DFT results

crystal, space group, theory, remark, energy of mixing from MgSc2In and CdSc2In in the P4/mmm structure [meV/atom]
MgCd2Sc6In3, C2/m, PET-MAD-S 1.6 (machine-learned potential), doubtful: the cell and its end members may not have kept one structure, 1.016